Calculated properties

| Crystal | Symmetry | Case | Functional | Remark | Result |
|---|---|---|---|---|---|
| rhombohedral La2MnFeO6 | R-3 | ε_[0001] = +2%, uniaxial | PET-OMat-S (machine-learned potential) | not the ground state | average volume per atom 12.6 Å³/atom |
| Zr2Ti3N5 | R-3m | - | DFT-PBEsol | - | unit cell dimension a 3.082 angstrom; unit-cell parameter c 37.63 angstrom; ρ 6.377 g cm⁻³; average nearest-neighbor distance ⟨dNN⟩ 2.156 angstrom; minimum first-shell coordination distance d_min of N 2.135 angstrom; maximum distance from N to its first-shell neighbors 2.243 angstrom |